Calculated properties

At the r²SCAN level, AuAsO4 in C2/c shows a mean interatomic distance between arsenic and its 4 nearest neighbouring atoms of 1.711 Å.
According to r²SCAN, Ga2In3As2PSb2 in C2, #5 has a mean interatomic distance between arsenic and its 4 nearest neighbouring atoms of 2.621 Å and a mean interatomic distance between phosphorus and its 4 nearest neighbouring atoms of 2.515 Å.
At the HSE level, Ga6PSb3As2 in C2, #5 shows a mean interatomic distance between arsenic and its 4 nearest neighbouring atoms of 2.507 Å and a mean interatomic distance between antimony and its 4 nearest neighbouring atoms of 2.615 Å.
According to r²SCAN, Ir2Ru2La2AsP3 in C2, #5 has a mean interatomic distance between arsenic and its 4 nearest neighbouring atoms of 2.461 Å and a mean interatomic distance between phosphorus and its 4 nearest neighbouring atoms of 2.327 Å.
At the HSE level, Ga6PAs5 in C2, #5 shows a mean interatomic distance between arsenic and its 4 nearest neighbouring atoms of 2.457 Å.
At the r²SCAN level, BiCa2AsO6 in Cmc21, #36 (remark: doubtful: two programs disagree under PBEsol) shows a mean interatomic distance between arsenic and its 4 nearest neighbouring atoms of 1.705 Å.
According to r²SCAN, Ir2Ru2La2As3P in C2, #5 has a mean interatomic distance between arsenic and its 4 nearest neighbouring atoms of 2.444 Å and a mean interatomic distance between phosphorus and its 4 nearest neighbouring atoms of 2.313 Å.
At the r²SCAN level, In2AlPAs2 in Pm shows a mean interatomic distance between arsenic and its 4 nearest neighbouring atoms of 2.584 Å.
According to GGA-PBEsol, InAl5P2Bi3As in P1 has a mean interatomic distance between arsenic and its 4 nearest neighbouring atoms of 2.521 Å.
According to r²SCAN, Ru4YAs2P10 in P1, #1 has a mean interatomic distance between arsenic and its 4 nearest neighbouring atoms of 2.410 Å.
According to GGA-PBEsol, Al4CdSb2As2Se in Pm, #6 has a mean interatomic distance between arsenic and its 4 nearest neighbouring atoms of 2.508 Å and a mean interatomic distance between antimony and its 4 nearest neighbouring atoms of 2.642 Å.
At the r²SCAN level, In6Al2N4As3P in Cm shows a mean interatomic distance between arsenic and its 4 nearest neighbouring atoms of 2.591 Å and a mean interatomic distance between phosphorus and its 4 nearest neighbouring atoms of 2.507 Å.
According to r²SCAN, Cd2RbCsSbAs in Imm2, #44 has a mean interatomic distance between arsenic and its 4 nearest neighbouring atoms of 2.828 Å.
At the r²SCAN level, Al7P4SbAs2 in P1 shows a mean interatomic distance between arsenic and its 4 nearest neighbouring atoms of 2.457 Å.
At the HSE level, In8Al2AsPSb8 in C222 shows a mean interatomic distance between arsenic and its 4 nearest neighbouring atoms of 2.698 Å.
According to r²SCAN, B4Si4Ge4As3P in P2, #3 has a mean interatomic distance between arsenic and its 4 nearest neighbouring atoms of 2.415 Å and a mean interatomic distance between phosphorus and its 4 nearest neighbouring atoms of 2.363 Å.